DFT results

At the SevenNet-l3i5 (machine-learned potential) level, trigonal Ba3Cl14SrZn3 (space group P31m) shows an elastic tensor component C44 of 16.38 GPa, a Poisson's ratio (Voigt–Reuss–Hill average) of 0.342, a polycrystalline P-wave velocity of 3.573 km/s, an aggregate shear-wave velocity V_S of 1.752 km/s and a Debye characteristic temperature from elastic data of 196.2 K.
According to SevenNet-0+D3(BJ) (machine-learned potential), CdGeCl6 (space group R-3) (on the lattice of CdSnCl6) has an elastic tensor component C44 of 8.67 GPa, a Poisson's ratio (Voigt–Reuss–Hill average) of 0.278, a polycrystalline P-wave velocity of 3.098 km/s, an aggregate shear-wave velocity V_S of 1.717 km/s and a Debye characteristic temperature from elastic data of 195.1 K.